{"compound": "β-Si₃N₄(0001) terminated by 6.0 NH₂ and 6.0 NH per nm², after substitution of 6.0 NH₂ per nm² by Br", "system": "simulation cell with a 1.50 nm² cross-section parallel to the surface", "method": "r²SCAN+rVV10", "remark": "from a provisional projection", "mean ICOHP of the intact back bonds to N before the modification (surface Si bonded to 1 Br of the added atoms) [eV]": -8.21, "mean ICOHP of the intact back bonds to N after the modification (surface Si bonded to 1 Br of the added atoms) [eV]": -8.15}
{"compound": "gaseous IrI", "system": "name: iridium monoiodide", "method": "r²SCAN-D4//ωB97X-D3(BJ)", "remark": "the singlet is spin-contaminated, so the true gap is probably about twice this", "electronic energy of the singlet relative to the triplet [eV]": 0.36}
{"compound": "elementary step RuOF₂* + * → RuOF* + F* on Ru(0001)", "method": "harmonic transition-state theory on rev-vdW-DF2", "remark": "this method missed its lab check on barriers", "log10 of the forward rate constant in s⁻¹ (200 °C)": 10.9, "log10 of the forward rate constant in s⁻¹ (300 °C)": 11.3, "log10 of the forward rate constant in s⁻¹ (400 °C)": 11.6, "log10 of the backward rate constant in s⁻¹ (300 °C, per site at unit coverages)": 9.0, "log10 of the reaction probability per collision from the gas (300 °C)": 0.0}
{"compound": "second transition state in the aqueous cleavage of the Si-N bond of SiF-NH at a corner of the cage Si4(NH)6, whose other corners bear H (a cluster model of silicon nitride) by acid hydrolysis with H3O⁺", "system": "3 further explicit waters, etchant at 1 mol/L, associative path; at this point: Si-N breaks and 3 H transfers", "method": "B3LYP-D4/C-PCM", "Si-N distance (bond to the leaving group) [Å]": 2.460, "magnitude of the imaginary frequency [cm-1]": 169}
{"compound": "m-ZrO₂", "system": "Zr self-interstitial, charge 0, atom: O with 4 Zr at 2.14 to 2.22 Å, 2.2 Å from the defect", "method": "PBEsol ΔSCF on r²SCAN geometries", "remark": "such values missed their lab check", "core-level O 1s binding-energy shift (relative to the same site in the perfect crystal) [eV]": 0.20, "core-level O 1s binding-energy shift (relative to the mean over O's sites in the perfect crystal) [eV]": -0.02}
{"compound": "the reaction Rh(acac)3* → Rh(CH3C(O)CHC(CH2)O)(acac)2* + H* on Si-terminated MnP-type RhSi(011) (axes b < a < c)", "system": "acac: acetylacetonate", "method": "harmonic transition-state theory on RPBE//rev-vdW-DF2", "remark": "the barrier may be too low, as DFT didn't follow the whole path; the reactant is unbound in this method, so this means little", "log10 of the forward rate constant in s⁻¹ (200 °C)": 3.2, "log10 of the forward rate constant in s⁻¹ (300 °C)": 4.8, "log10 of the forward rate constant in s⁻¹ (400 °C)": 5.9}
{"compound": "coherently strained Cu on Pd(100)", "system": "2 atomic layers thick", "method": "r²SCAN+rVV10", "remark": "the slab's magnetism may be an artefact", "work function [eV]": 4.57, "shortest distance from the first layer to substrate Pd [Å]": 2.60, "Bader charge per atom of the first layer [e]": 0.12, "magnitude of the top layer's Hirshfeld spin moment per atom [μB]": 0.00, "top layer's d-band centre relative to the Fermi level [eV]": -2.17}
{"compound": "isolated system of one neutral silver atom and one neutral indium atom", "system": "lowest state found, referenced to the free atoms", "method": "scalar-relativistic PBE0", "remark": "not checked against measurements", "interaction energy (2.4 Å apart) [eV]": -1.437}
{"compound": "amorphous In-Ga-Zn-O (In:Ga:Zn = 1:3:2)", "system": "O atom (neighbours Ga at 1.89 Å (which has 4 O), Zn at 1.97 Å (4 O), Ga at 2.01 Å (5 O), In at 2.23 Å (5 O); 3.13 Å from the defect) at an O vacancy (charge +2; the missing O was bonded to 2 In and 1 Zn; nearest metals In at 2.2 Å, In at 2.5 Å, Zn at 2.7 Å, Ga at 3.4 Å and Ga at 3.5 Å)", "method": "HSE06 ΔSCF on r²SCAN geometries", "remark": "not checked against measurements; a learned potential made the glass; includes a lasting rearrangement of the glass; without the cell's charged background, about 0.2 eV higher per unit of positive charge", "core-level O 1s binding-energy shift (relative to its element's mean in the defect-free film) [eV]": 0.78}
{"compound": "an isolated pair of neutral Ru and Rh atoms", "system": "lowest electronic state found, relative to the separate atoms", "method": "scalar-relativistic Hartree-Fock", "remark": "not checked against measurements", "interaction energy (0.7 Å apart) [eV]": 951.4, "interaction energy (0.8 Å apart) [eV]": 548.3, "interaction energy (0.9 Å apart) [eV]": 320.7, "interaction energy (1 Å apart) [eV]": 191.9, "interaction energy (1.1 Å apart) [eV]": 116.5, "interaction energy (1.2 Å apart) [eV]": 71.27}
{"compound": "gas-phase reaction SiEt4 + NH3 → SiEt3(NH2) + C2H6", "method": "r²SCAN-D4//PBE0-D3(BJ)", "reaction enthalpy at 298 K [kJ/mol]": -60.2}
{"compound": "amorphous InGaZnO₄ generated with a cooling rate of 3 K/ps", "system": "In atom (neighbours O at 2.08, 2.08, 2.18, 2.18 and 2.25 Å; nearest metal Zn at 2.96 Å; 3.48 Å from the defect) at an O vacancy (charge +2; the missing O was bonded to 2 In and 1 Ga; nearest metals In at 2.5 Å, In at 2.6 Å, Ga at 2.6 Å, Ga at 3.2 Å and Zn at 3.2 Å)", "method": "LAK ΔSCF on r²SCAN geometries", "remark": "not checked against measurements; a learned potential made the glass; without the cell's charged background, about 0.2 eV higher per unit of positive charge", "core-level In 3d binding-energy shift (relative to its element's mean in the defect-free film) [eV]": 0.03}
{"compound": "isolated system of one neutral chlorine atom and one neutral mercury atom", "system": "head-on impact, CM-frame energies, lowest electronic state obtained", "method": "scalar-relativistic LDA", "remark": "not checked against measurements", "distance of closest approach (at 1 eV) [Å]": 1.864, "distance of closest approach (at 3 eV) [Å]": 1.765, "distance of closest approach (at 10 eV) [Å]": 1.583, "distance of closest approach (at 30 eV) [Å]": 1.360, "distance of closest approach (at 100 eV) [Å]": 1.085, "distance of closest approach (at 300 eV) [Å]": 0.849}
{"compound": "Σ17(334)[11̄0] STGB in fcc Cu", "method": "r²SCAN + Landauer transport", "remark": "this method missed its lab check; a lower structure may exist; may depend on the cell's size", "specific resistance [fΩ m²]": 0.111, "mean electron reflection probability [%]": 11.0, "Landauer conductance per area [×10¹⁵ S/m²]": 0.9920}
{"compound": "clean C54-TiSi₂(001)", "system": "reaction HfCl4 → HfCl3* + Cl* at a full inhibitor layer of trimethoxy(propyl)silane (bound by Si(nPr)(OMe)3 → SiC5H13O2* + CH3O*; 1.3 per nm²), cell footprint 1.57 nm²", "method": "r²SCAN+rVV10", "remark": "not checked against measurements; the inhibitors move aside, over an unknown barrier; the slab has a lower form", "reaction energy (from the separated reactants to the adsorbed products) [eV]": -3.04}
{"compound": "a parallel bilayer of GaS on H-MoTe2 with its upper layer shifted 1/6 of the cell's long diagonal from AbA AbbA stacking", "system": "sites lettered from the bottom, anions in capitals, strained to a common lattice, AbA BccB is at 1/3", "method": "r²SCAN+rVV10", "remark": "not checked against measurements", "energy relative to AbA BccB stacking [meV per unit cell]": 45.46, "interlayer spacing between the facing atomic planes [Å]": 3.760, "electrostatic potential step (vacuum above minus below) [mV]": 23.9}
{"compound": "gas-phase reaction Mg(NH2)2 → Mg(NH2) + NH2", "method": "r²SCAN-D4//PBE0-D3(BJ)", "remark": "not checked against measurements", "bond dissociation enthalpy at 298 K [kJ/mol]": 328.0}
{"compound": "bare NiAl(110)", "system": "N atom (bonded to 2 H, and to Al and Ni of the surface) of intact adsorbed NH2, coverage 1.08 per nm²", "method": "PBEsol ΔSCF on r²SCAN+rVV10 geometries", "remark": "not checked against measurements", "core-level N 1s binding-energy shift (relative to N bonded to 3 H in gaseous NH3, after adding the adsorbate-free surface's work function) [eV]": -2.59}
{"compound": "Cu2Cd Laves phase", "space_group": "P63/mmc", "method": "PBEsol + Boltzmann transport", "remark": "the same calculation in r2SCAN missed its lab check", "phonon-limited resistivity at 373 K (along a) [μΩ cm]": 7.96, "phonon-limited resistivity at 373 K (along c) [μΩ cm]": 10.2, "phonon-limited resistivity at 373 K (averaged over directions) [μΩ cm]": 8.60}
{"compound": "otherwise hydrogen-covered silicon (110) face", "system": "band of the Si-H stretch of SiH3 bonded to Si (2 modes per cell) at the reacting site after the step Si2H6(g) → Si2H5* + H* (at two bonded surface atoms (bare Si and bare Si)), cell covering 1.3 square nanometres", "method": "rev-vdW-DF2", "remark": "the product may have lower forms", "mean length of the stretching bonds [Å]": 1.497}
{"compound": "orthorhombic Al₃Ni", "space_group": "No. 62", "system": "off-center Cl on Ni's site", "method": "GGA-PBEsol", "remark": "not checked against measurements", "formation energy relative to that of Cl's most stable site (extreme Al-rich limit, where a native defect costs no energy) [eV]": 0.00, "formation energy relative to that of Cl's most stable site (extreme Ni-rich limit, where a native defect costs no energy) [eV]": 1.71, "formation energy relative to that of Cl's most stable site (chemical potentials midway between their two extremes) [eV]": 0.48}
{"compound": "PtSi growth on Si-terminated PtSi(011) (unit cell with b < a < c) by thermal ALD with Pt(CH₂CHCH₂)₂ dosed first and SiH₃Cl second", "system": "doses: 10 Pa for 2 s then 100 Pa for 10 s, with 5 s purges", "method": "a mean-field microkinetic model on RPBE//rev-vdW-DF2 (worse than guessing on published processes)", "remark": "this model missed its lab check; growth from the precursor alone may be false; the model has no sink for the precursor's carbon, so any that stays limits growth; some by-products' volatility is assumed; saturation is unsure, as dense layers rebuild the surface; no growth of PtSi; that may be false, as this functional puts deposition too far uphill", "net Pt growth per cycle (100 °C) [atoms/nm²]": 0.00, "net Si growth per cycle (100 °C) [atoms/nm²]": 0.00}
{"compound": "bare molybdenum(110)", "system": "MoCl5 adsorbed on a full inhibitor layer of 3-hexyne (bound by hexyne → C6H9* + ½ H2; 3.3 per nm²), less one molecule per cell,, cell footprint 1.54 nm²", "method": "transition-state theory on rev-vdW-DF2//r²SCAN+rVV10", "remark": "not checked against measurements; with estimated vibrations", "Arrhenius activation energy of molecular desorption (400 °C) [eV]": 4.35, "log10 of the rate constant of molecular desorption in s⁻¹ (250 °C)": -23.9, "log10 of the rate constant of molecular desorption in s⁻¹ (400 °C)": -14.5, "log10 of the rate constant of molecular desorption in s⁻¹ (550 °C)": -8.6}
{"compound": "bixbyite In₂O₃", "system": "Hf-on-In substitution, In(C2) site, q = +1, without phonon-carrier scattering, n_def = 1e20 cm⁻³", "method": "HSE06 (partly with r²SCAN force constants) + T-matrix and Boltzmann transport", "remark": "the same calculation in r2SCAN missed its lab check on dopants that give free carriers; the defect's scattering is probably a little low", "lattice thermal conductivity at 200 K [W/(m K)]": 20.5, "lattice thermal conductivity at 400 K [W/(m K)]": 8.98, "lattice thermal conductivity at 600 K [W/(m K)]": 6.06}
{"compound": "AlH3(N(CH3)3) adsorbed on Al/Sc-terminated Al3Sc(111)", "method": "detailed balance with unit sticking on r²SCAN+rVV10//rev-vdW-DF2", "remark": "the same calculation in rev-vdW-DF2 missed its lab check on binding energies; some starts fell apart, so it may be short-lived", "log10 of the desorption rate constant in s⁻¹ (200 °C)": 0.4, "log10 of the desorption rate constant in s⁻¹ (300 °C)": 3.3, "log10 of the desorption rate constant in s⁻¹ (400 °C)": 5.3}
{"compound": "a-SiO₂ (4.1 OH/nm²)", "system": "band of the wag of CH2 bonded to two C (one mode per cell) at the reacting site after the step O-H* + Si(nPr)(OMe)3 → O-Si(nPr)(OMe)2* + MeOH, cell covering 1.5 square nanometres", "method": "rev-vdW-DF2", "remark": "such values missed their lab check in r2SCAN+rVV10; one small patch, and a learned potential made the glass; the product may have lower forms", "harmonic wavenumber [cm-1]": 1326}
{"compound": "isolated system of one neutral krypton atom and one neutral thallium atom", "system": "lowest unrestricted SCF solution located", "method": "scalar-relativistic r²SCAN", "net number of unpaired spins (0.8 Å apart)": 1, "net number of unpaired spins (0.9 Å apart)": 1, "net number of unpaired spins (1 Å apart)": 1, "net number of unpaired spins (1.1 Å apart)": 1, "net number of unpaired spins (1.2 Å apart)": 1, "net number of unpaired spins (1.3 Å apart)": 1}
{"compound": "amorphous Ta2O5 with 4.7 OH per nm²", "system": "bis(ethylcyclopentadienyl)ruthenium adsorbed on a full inhibitor layer of ethanol (bound by EtOH + OH* → C2H5O* + H2O; 4.7 per nm²), 1.27 nm² cell", "method": "r²SCAN+rVV10", "remark": "one patch of a glass that a learned potential made; the slab has a lower form", "shortest distance from the molecule's H to an inhibitor's H [Å]": 2.27, "height of the precursor's Ru above the undisturbed layer's top heavy atom [Å]": 2.0, "net Bader charge of the adsorbed molecule [e]": 0.01}
{"compound": "4H-SiC", "system": "complex of a N interstitial defect and an O interstitial defect, 4H polytype, -1 charge state, C site with 4 Si neighbors at 1.88–1.90 Å", "method": "r2SCAN meta-GGA", "Bader charge of C (one atom 0.9 Å from the defect's centre) [e]": -0.45, "Bader charge of Si (one atom 1.4 Å from the defect's centre) [e]": 2.87, "Bader charge of Si (one atom 2.3 Å from the defect's centre) [e]": 2.73, "Bader charge of Si (one atom 2.4 Å from the defect's centre) [e]": 2.74, "Bader charge of C (mean over 2 atoms 2.5 Å from the defect's centre) [e]": -2.71, "Bader charge of Si (one atom 2.7 Å from the defect's centre) [e]": 2.84}
{"compound": "wurtzite ZnO", "system": "Cu-on-Zn substitution, charge 0, spin 1/2, about Cs symmetry, nucleus: O with 3 Zn at 1.96 to 1.98 Å and 1 Cu at 1.99 Å, 1.99 Å from the atom with the most spin, mean of 2 alike", "method": "DD-PBE0 on HSE06 geometries", "remark": "its structure isn't quite that of the measured centre; the sign means little, as η is near 1", "quadrupole coupling eQVzz/h of ¹⁷O [MHz]": -0.58}
{"compound": "gaseous MnH(CO)4", "system": "name: tetracarbonylhydridomanganese", "method": "PBE0-D3(BJ)//ωB97X-D3(BJ)", "remark": "not checked against measurements; a ground state's spin is unsure", "adiabatic ionization energy [eV]": 8.06}
{"compound": "the aqueous cleavage of the Si-N bond of Si(NH2)3-N(SiH3)2 (a cluster model of silicon nitride) by H3PO4", "system": "3 further explicit waters, etchant at 1 mol/L, associative path", "method": "ωB97M-V/C-PCM//B3LYP-D4", "remark": "this method missed its lab check; probably overstates the barrier, as another protonated group would leave first; ωB97M-V's Si-N barriers are far below those from measured etch rates", "Gibbs energy barrier at 25 °C (largest rise from the reactants or any minimum reached first) [kJ/mol]": 77.3, "log10 of the Eyring rate per bond in s⁻¹ (25 °C, 1 mol/L of etchant)": -0.7}